Simulation summary

According to LAK on r²SCAN+rVV10 geometries, hexagonal MoSe2 (2H, P63/mmc) with 12.5% Re occupancy of the Mo site (2.0×10²¹ Re atoms/cm³) (neutral dopants periodically arranged in the layered bulk, cell fixed to the undoped r2SCAN+rVV10 one, spin-orbit interaction omitted) (remark: not checked against measurements) has a magnetic moment per impurity atom of 0.93 μ_B, an on-site magnetic moment of rhenium of 0.52 μ_B and a moment carried by the atoms neighbouring rhenium of -0.01 μ_B.
At the DFT (r2SCAN) level, antipolar Pbca-ZrO2 with 3.12% of the host cations replaced by calcium and 1.56% of the oxygen sites left vacant to compensate (-1% biaxial strain relative to the polar phase's (111) plane, lowest-energy orientation for this phase, one Zr31CaO63 SQS cell) (remark: not checked against measurements) shows a total energy relative to the ferroelectric orthorhombic (Pca2_1) film of -12.0 meV per formula unit.
According to scalar-relativistic ωB97M-V, the K + Zr system (two neutral atoms in free space) (lowest potential curve found, separated-atom asymptote set to zero) (remark: not checked against measurements) has a two-body interaction energy at 0.25 Å separation of 8208.2 eV, a two-body interaction energy at 0.3 Å separation of 5404.7 eV, a two-body interaction energy at 0.35 Å separation of 3772.7 eV, a two-body interaction energy at 0.4 Å separation of 2636.0 eV, a two-body interaction energy at 0.45 Å separation of 1873.7 eV and a two-body interaction energy at 0.5 Å separation of 1375.8 eV.
At the ωB97M-V//PBE0-D3(BJ) level, the gas-phase reaction S(OEt)2 → SH(OEt) + MeCHO (remark: not checked against measurements) shows an enthalpy change of the reaction at 298 K of 17.6 kJ mol⁻¹, a free energy change ΔG for the reaction at 298 K, 1 bar of -37 kJ mol⁻¹, a free energy change ΔG for the reaction at 500 K, 1 bar of -77 kJ mol⁻¹ and a free energy change ΔG for the reaction at 700 K, 1 bar of -116 kJ mol⁻¹.
According to harmonic transition-state theory on rev-vdW-DF2, HCl_ads + O_ads -> OH_ads + Cl_ads on RuAl(100) (Al-terminated) (remark: this method missed its lab check on barriers) has a log10 k_fwd (s⁻¹ per site, unit coverages) at 200 °C of 11.8, a log10 k_fwd (s⁻¹ per site, unit coverages) at 300 °C of 12.0, a log10 k_fwd (s⁻¹ per site, unit coverages) at 400 °C of 12.2 and a log10 of the backward rate constant in site⁻¹ s⁻¹ at 300 °C and unit coverages of -2.8.
According to scalar-relativistic MP2, the Nb + Hg system (two neutral atoms in free space) (lowest-energy state found, classical scattering from the repulsive branch, as a function of c.m. collision energy) (remark: not checked against measurements) has a cross section for momentum transfer at an energy of 100 eV of 5.42 Å² and a cross section for momentum transfer at an energy of 300 eV of 3.50 Å².
According to PBE0-D3(BJ)/SMD//B3LYP-D4 with no outer waters, the aqueous-phase ligand exchange equilibrium [Ga(H2O)6]³⁺ + NH2OH ⇄ [Ga(NH2OH)(H2O)5]³⁺ + H2O (ligand, in any protonation state: hydroxylamine) (remark: the same calculation in ωB97M-V/SMD missed its lab check; the method's mean absolute error on like measurements is 8.8 log units) has a log₁₀ K_bind (25 °C) of 6.3.
According to HISS, a cadmium atom occupying a silicon lattice site in α-quartz silica in P3_221 (N↑ − N↓ equivalent to 1 μB at q = +1 and 0 μB at q = 0) (remark: it has rearranged away from the named sites; the same atoms are lower as another defect; such values missed their lab check) has an emission FWHM at 0 K for electron capture in charge state +1 of 0.62 eV.
At the r²SCAN+rVV10 level, the reaction Ti-O + H2 → Ti-H + H-O of one molecule with one Ti-O bond in vitreous TiO2 (transition structure for attack on a 1.87 Å bond picked for a low-energy TS, target Ti 5-fold coordinated by O, leaving O 3-fold by Ti at 101° and 124° to the bond) (remark: a learned potential made the glass; other bonds change too; reducing the cations instead may be far more favourable; the attacked bond doesn't fully break) shows a Bader charge on the attacked Ti atom of 2.26 e, a Bader charge q(O) of the leaving atom of -1.20 e, a Bader charge q of the attacking H from the incoming molecule of -0.42 e and a net atomic charge of the transferred H from Bader analysis of 0.44 e.
According to B2GP-PLYP-D3(BJ)//ωB97X-D3(BJ), the gas-phase ion-pair formation e⁻ + TeMe(SiH3) → TeMe⁻ + SiH3⁺ + e⁻ (remark: not checked against measurements) has a thermodynamic energy threshold E_thr at 0 K of 9.01 eV.
According to r²SCAN-D4//ωB97X-D3(BJ), the gas-phase reaction CoCp(CO) + SiH(OSiH3)3 → CoH(Si(OSiH3)3)Cp(CO) (second reactant: a molecular model of a hydride; surface modeled: silica) (remark: not checked against measurements; the bond is only partly broken in the product) has a ΔH of reaction at 298 K of -133.1 kJ mol⁻¹.
At the transition-state theory on r²SCAN on r²SCAN+rVV10 geometries level, one H2O molecule in vitreous Si2N2O (remark: not checked against measurements; a learned potential made the glass; may hold only below about 10^2 Pa; for the intact gas, which may also react with the glass; uncertain by an order of magnitude or more; a real film may be far more permeable; in some cells the gas reacts beyond the saddle) shows a log10 of the permeability coefficient in mol/(m·s·Pa) at infinite dilution and 25 °C, median over 5 simulation cells of -67.7.
At the r²SCAN-D4//PBE0-D3(BJ) level, the gas-phase reaction ZnEt2 + H2O → ZnEt(OH) + C2H6 (remark: not checked against measurements; the barrier from the reactants' complex may be much higher) shows a one-step activation enthalpy at 298 K relative to the separated reactants of 57.5 kJ mol⁻¹.
At the PBEsol ΔSCF on r²SCAN+rVV10 geometries level, a surface Mo atom (bonded to 10 Mo, and to N of the adsorbate; 0.1 Å above the adsorbate-free surface's top heavy atom) beside reacted SiMe3(NMe2) (split into C4H12NSi (on Mo) and CH3 (on Mo)) on bare Mo(110) (coverage 0.89 per nm²) (remark: its lab check passed, but had no case like this; other products may be lower) shows a Mo 3d5/2 binding energy (referenced to the Fermi level, calibrated to one measured line) of 227.77 eV and a Mo 3d5/2 CLS relative to the substrate component of -0.12 eV.
At the RPBE//r²SCAN+rVV10 level, the etch step (*Si)2(*SiH)SiF + HF(g) → (*Si)(*SiH)SiF2 + *SiH (HF breaking the Si-Si back bond; biaxially strained by +2%) on H-terminated Si(100)-(2×1) (one H per dimer atom) (1.23 nm² supercell) (remark: not checked against measurements) shows a ΔE_ads prior to reaction (< 0 when bound) of -0.09 eV and a relative energy of the product (separated reactants = 0) of -0.43 eV.
According to r²SCAN+rVV10, the reaction [C2H4S2]H* + MoO2Cl2 → [C2H4S2]MoO2Cl* + HCl at a full inhibitor layer of 1,2-ethanedithiol (bound by ethanedithiol + NH2* → C2H5S2* + NH3; 3.4 per nm²), less one molecule per cell, on a-Si3N4 with 4.3 NH2/nm² and 4.3 NH/nm² (1.16 nm² surface unit cell) (remark: not checked against measurements; its edge-sharing tetrahedra may be unusually reactive; one patch of a glass that a learned potential made; the reference layer relaxed to a lower form; the slab has a lower form) has a saddle-point energy relative to the isolated reactants of 0.09 eV, a reaction barrier from the adsorbed state of 0.92 eV, a reaction energy before product desorption, relative to the separated reactants of -0.19 eV and a reaction energy from the separated reactants to the separated products of 0.04 eV.